Computed values

tantalum silicide TaSi2 (P6222, #180), O interstitial by r²SCAN + defect scattering theory (remark: not checked against measurements) => Δρ0,avg/c in the dilute limit 38.2 μΩ cm per at.%, dilute-limit defect resistivity per at.% for current along a 43.6 μΩ cm per at.%, c-axis residual resistivity per atomic percent in the dilute limit 27.6 μΩ cm per at.%
O-vacancy defect near the interface of an amorphous Al2O3 film on amorphous SiO2, 1.4 Å into the amorphous SiO2 from interface 2, at a site bonded to 1 Al + 1 Si by HSE06 (remark: one site in one model; a metastable level; not converged with the cell's size; this method missed its lab check) => thermodynamic transition level ε(+2/+1) relative to the valence band maximum of amorphous Al2O3 3.70 eV, thermodynamic transition level (+2/+1), energy below the conduction band minimum of amorphous Al2O3 1.73 eV, thermodynamic transition level ε(+2/+1) relative to the valence band maximum of amorphous SiO2 4.19 eV, thermodynamic transition level (+2/+1), energy below the conduction band minimum of amorphous SiO2 3.28 eV, thermodynamic transition level ε(+1/0) relative to the valence band maximum of amorphous Al2O3 2.40 eV, thermodynamic transition level (+1/0), energy below the conduction band minimum of amorphous Al2O3 3.04 eV
rock-salt ScAs (Fm-3m, #225), r2SCAN structure by LAK => ρ₀λ product (constant mean free path approximation) 57.2 ×10⁻¹⁶ Ω m²
monoclinic HfO2, Re-on-Hf substitution, net spin 2 μB at charge +1 and 3 μB at charge 0 by r2SCAN (remark: a lower electronic state was found; such values missed their lab check) => lattice relaxation energy in charge state +1, starting from the relaxed structure of charge state 0 1.35 eV, Huang-Rhys parameter for charge state +1, from the relaxed geometry of charge state 0 37, 1D effective phonon energy ħΩ, charge +1, +1/0 CCD 32 meV, lattice relaxation energy in charge state 0, starting from the relaxed structure of charge state +1 1.50 eV, Huang-Rhys parameter for charge state 0, from the relaxed geometry of charge state +1 55, 1D effective phonon energy ħΩ, charge 0, +1/0 CCD 24 meV
the reaction CH3C(O)CHC(CH2)O* → CH3CCHC(CH2)O* + O* on Co/Si-terminated CoSi(100) by harmonic transition-state theory on r²SCAN+rVV10//rev-vdW-DF2 (remark: the same calculation in rev-vdW-DF2 missed its lab check on barriers; the slab's lower magnetic state isn't used) => decadic logarithm of the forward rate coefficient in s⁻¹ at 200 °C -1.6, decadic logarithm of the forward rate coefficient in s⁻¹ at 300 °C 0.9, decadic logarithm of the forward rate coefficient in s⁻¹ at 400 °C 2.7, log10 of the backward rate constant in site⁻¹ s⁻¹ at 300 °C and unit coverages 1.6
Si2H6 on the (111) surface of rhodium precovered with 9.9 silicon atoms per nm², 1.01 nm² cell by rev-vdW-DF2 => max. Si-H bond length (adsorbate) 1.50 angstrom, Si–Si bond distance in the adsorbate 2.35 angstrom
polar orthorhombic (Pca21) HfO2 with Al on 6.25% of the cation sites and compensating vacancies on 1.56% of the O sites, with the dopants filling adjacent cation planes in turn, normal to the polar phase's b axis, stress-free, Hf30Al2O63 cell, single domain, axis 1 the long one and 3 along the polarization as counted from fluorite by LDA (remark: not checked against measurements) => piezoelectric tensor element e33 -1.65 C m⁻², piezoelectric tensor element e31 -1.67 C m⁻², piezoelectric tensor element e32 -1.49 C m⁻², piezoelectric tensor element e15 -0.20 C m⁻², piezoelectric tensor element e24 0.75 C m⁻²
pristine TiN(100), reaction SiMe2Cl2 → SiMe2Cl* + Cl* (SiMe2Cl2 = dichlorodimethylsilane), 1.16 nm² cell, gas at 10 Pa by transition-state theory on rev-vdW-DF2//r²SCAN+rVV10 (remark: this method missed its lab check on sticking probabilities; a lower path may exist; the product can fall back, so it assumes a further step that takes 1 s) => log₁₀ of the net reaction rate per surface site (s⁻¹) at 150 °C, side reactions ignored 1.7, log₁₀ of the net reaction rate per surface site (s⁻¹) at 250 °C, side reactions ignored -0.5, log₁₀ of the net reaction rate per surface site (s⁻¹) at 350 °C, side reactions ignored -2.6, log₁₀ of the net reaction rate per surface site (s⁻¹) at 450 °C, side reactions ignored -4.0
clean Si(001)-(2×1) with a top layer of Ge, reaction Pb (adatom) + Ge (top layer) → Pb (top layer) + Ge (adatom) (an adatom's exchange into the top layer), 2.36 nm² cell by transition-state theory on rev-vdW-DF2//r²SCAN+rVV10 (remark: not checked against measurements; a spin crossing wasn't calculated; a structure isn't fully relaxed; its electronic state is in doubt) => common logarithm of the reaction rate constant over the barrier (s⁻¹) at T = 400 °C 4.6, common logarithm of the reaction rate constant over the barrier (s⁻¹) at T = 600 °C 6.6, common logarithm of the reaction rate constant over the barrier (s⁻¹) at T = 800 °C 7.8, common logarithm of the reaction rate constant over the barrier (s⁻¹) at T = 1000 °C 8.6
dried non-crystalline SiO2 featuring exposed, strained Si sites and free OH groups at an areal density of 1.4 nm⁻², tricarbonyl(trimethylenemethane)ruthenium adsorbed on a full inhibitor layer of aniline (bound by aniline → C6H6N* + H*; 1.4 per nm²), less one molecule per cell,, 1.45 nm² cell, gas at 10 Pa by transition-state theory on r²SCAN+rVV10 (remark: not checked against measurements; one patch of a glass that a learned potential made; the slab has a lower form; with estimated vibrations) => log10 θeq of the intact molecule at 250 °C, neglecting reactions -8.1
4H-SiC (P63mc), P on C's site next to interstitial N, 4H polytype, charge 0, on the C site with 4 Si at 1.88 to 1.90 Å, atom: N with 1 C at 1.44 Å and 3 Si at 1.65 to 2.06 Å, part of the defect by r2SCAN => ground-state partial charge on nitrogen from Bader analysis -1.88 e
titanium tantalum nitride TiTaN2 (I41/amd, #141), Ru-on-N substitution, an ordered alloy by optB86b-vdW on r²SCAN geometries (remark: not checked against measurements) => dissolution energy of Ru with bulk Ru and N2 as reference states 7.13 eV
β-Si3N4(0001) with 6.0 OH and 6.0 NH per nm², carrying the product of O-H* + MoO2Br2 → O-MoO2Br* + HBr, reaction MoO2Br* + H2 → MoHO2* + HBr, 1.50 nm² cell, gas at 10 Pa by transition-state theory on r²SCAN+rVV10 (remark: not checked against measurements; the reference surface relaxed to a lower form; the slab has a lower form) => Arrhenius activation energy referenced to the adsorbed state at 250 °C 1.32 eV, log10(ν / s⁻¹) of the reaction out of the adsorbed state at 250 °C 10.1, log k (base 10, k in s⁻¹) for the surface reaction from the adsorbed state at 250 °C -2.6, lg(k_rev/s⁻¹), T = 250 °C 10.5, Arrhenius activation energy for product desorption into the gas phase at 250 °C 0.26 eV, log₁₀ of the Arrhenius prefactor for desorption of the gaseous reaction product, in s⁻¹, at 250 °C 14.6
the aqueous cleavage of the Al-O bond of [Al(OH)3-OSi(OH)3]⁻ (a cluster model of a silicate of Al) by H3PO4, 3 further explicit waters, etchant at 1 mol/L, a path on which the metal first binds the new group by ωB97M-V/C-PCM//B3LYP-D4 (remark: this method missed its lab check; includes the metal's uptake of water; the metal may hold too few waters; forms with a further bridge, which can be much lower, were left out) => ΔG(separated reactants → product complex) at 25 °C -23.2 kJ mol⁻¹
diamond cubic Si (Fd-3m), Te on Si's site next to a vacancy of Si, charge -1, spin 1/2, about Cs symmetry, nucleus: Si with 4 Si at 2.36 Å, 4.0 Å from the atom with the most spin, mean of 2 alike by PBEsol on HSE06 geometries => Voronoi atomic spin population ρ 0.013 electrons
an antiparallel bilayer of PtS2 sliding from AbC AcB to AbC BaC stacking, under a vertical pressure of 2 GPa, sites lettered from the bottom, anions in capitals by optB86b-vdW (remark: not checked against measurements; sensitive to the choice of valence shells) => sliding barrier ΔE 42.18 meV per unit cell, sliding barrier per area ΔE/A 3.878 meV Å⁻², theoretical shear strength for interlayer slip 952 MPa